Computed values

With r2SCAN+rVV10, we obtain for monoclinic (P21/c) ZrO2 with Ge on 6.25% of the cation sites (clamped to the polar phase's (111) plane at -1% biaxial strain, in its own lowest orientation, one quasi-random Zr30Ge2O64 cell) (remark: the monoclinic phase is strongly distorted) a mean Bader charge of Ge of 2.52 e, a mean Bader charge of Zr of 2.69 e and a mean Bader charge of O of -1.34 e.